Simulation summary

Ce2CoTiS5 (space group Cmc21, orthorhombic)
functional: DFT-r2SCAN
conduction-band effective mass: 4.10 m₀

Ba4NiTc2O12 (space group R-3m, rhombohedral)
functional: r2SCAN+U
conduction-band effective mass: 2.70 m₀